Computed values

GaScBN3 in P3m1, on the lattice of GaAlBN3
functional: DFT (PBE)
direction-averaged hole mass m_h (harmonic mean): 0.833 m₀

W2TeO9 in Cmmm, [100] axis strained uniaxially by -3.6%
functional: GLLB-SC
remark: doubtful
direction-averaged hole mass m_h (harmonic mean): 2.040 m₀